Computed values

Crystal, System, Theory, Remark, Result
a free-standing (101) film of 8 cation layers cut from polar orthorhombic (Pca21) HfO2, "polar axis c, at -3% biaxial strain, bare, faces named by its polarization as cut", r2SCAN on r2SCAN+rVV10 geometries, "not checked against measurements; the film left that phase as it relaxed, and what it became depends on the search", "(E_slab − N·E_bulk)/(2A), with E_bulk at the same strain as the slab 1.831 J/m2; E − E_bulk(monoclinic P21/c, unstrained) 646.6 meV per cation; vacuum level on the side the polarization points toward minus that on the opposite side 0.00 eV"
amorphous SiO₂ surface with an OH density of 4.1 nm⁻², "tetrakis(dimethylamido)hafnium adsorbed on a full inhibitor layer of (3-aminopropyl)triethoxysilane (bound by APTES + H* → SiC7H18NO2* + C2H6O; 1.4 per nm²), A = 1.45 nm² per cell", ωB97M-V//r2SCAN+rVV10, not checked against measurements; one patch of a glass that a learned potential made; the slab has a lower form, molecular adsorption energy (negative if bound) -0.86 eV
*SiHCl₂ → *SiHCl + *Cl over Ru(0001), -, r2SCAN+rVV10//rev-vdW-DF2, not checked against measurements, reaction energy at infinite separation of the adsorbed species -0.69 eV
amorphous indium-zinc oxide (1:3 In:Zn), "O atom (bonded to 4 Zn; 2.93 Å from the defect) at interstitial H (charge -1; as H on metal; nearest metals Zn at 1.7 Å, Zn at 1.7 Å, Zn at 2.5 Å, Zn at 2.7 Å and Zn at 2.8 Å)", HSE06 on r2SCAN geometries, such values missed their lab check; a learned potential made the glass; usually not the lowest form at this charge, ¹⁷O quadrupole coupling constant (C_Q) -2.49 MHz